compound & symmetry & case & method & result \\
\hline
Li$_{3}$GaO$_{3}$ & R32, #155 & - & MACE-MPA-0 (machine-learned potential) & lowest q = 0 optical phonon frequency ν$_{opt}$ (minus sign if imaginary) -289.7 cm^-1 \\
hexagonal GaInO3 & P63/mmc & - & DFT (PBEsol) & lowest q = 0 optical phonon frequency ν$_{opt}$ (minus sign if imaginary) 82.19 cm^-1; mean high-frequency relative permittivity 4.548; zero-frequency electronic refractive index (directional average) 2.133 \\
wurtzite boron nitride & - & - & PET-OMat-S+D3(BJ) (machine-learned potential) & lowest q = 0 optical phonon frequency ν$_{opt}$ (minus sign if imaginary) 459.3 cm^-1 \\
chromium disilicide & Fm$\bar{3}$m, #225 & - & MACE-MPA-0 (machine-learned potential) & lowest q = 0 optical phonon frequency ν$_{opt}$ (minus sign if imaginary) 282.0 cm^-1 \\
cubic rubidium sulphide & - & - & DFT (PBE) & lowest q = 0 optical phonon frequency ν$_{opt}$ (minus sign if imaginary) 80.14 cm^-1 \\
Li$_{2}$AlPTe & P4/mmm, #123 & - & DFT (PBEsol) & lowest q = 0 optical phonon frequency ν$_{opt}$ (minus sign if imaginary) -43.01 cm^-1 \\
Pd$_{5}$AlI$_{2}$ & - & ultrathin sheet, uniaxial strain of -0.75% in the sheet plane, transverse to the shortest primitive vector & DFT (PBEsol) & lowest q = 0 optical phonon frequency ν$_{opt}$ (minus sign if imaginary) 59.15 cm^-1 \\
In$_{6}$Sb$_{5}$N & P31m, #157 & - & MACE-MPA-0 (machine-learned potential) & lowest q = 0 optical phonon frequency ν$_{opt}$ (minus sign if imaginary) 41.83 cm^-1 \\
Hf$_{2}$V$_{2}$GeSi & P4mm, #99 & - & PET-OMat-S (machine-learned potential) & lowest q = 0 optical phonon frequency ν$_{opt}$ (minus sign if imaginary) 102.9 cm^-1 \\
Na$_{4}$BaS$_{2}$Cl$_{2}$ & P4/mmm, #123 & - & PET-MAD-S 1.6 (machine-learned potential) & lowest q = 0 optical phonon frequency ν$_{opt}$ (minus sign if imaginary) 13.61 cm^-1 \\
HfZrS$_{4}$ & P$\bar{3}$m1, #164 & uniaxial [1$\bar{1}$00] strain of -2.4% & PBE+D3(BJ) & lowest q = 0 optical phonon frequency ν$_{opt}$ (minus sign if imaginary) 29.08 cm^-1; mean high-frequency relative permittivity 10.03; zero-frequency electronic refractive index (directional average) 3.166 \\
Zn$_{4}$S$_{2}$SeTe & P3m1, #156 & - & DFT (PBE) & lowest q = 0 optical phonon frequency ν$_{opt}$ (minus sign if imaginary) 39.30 cm^-1 \\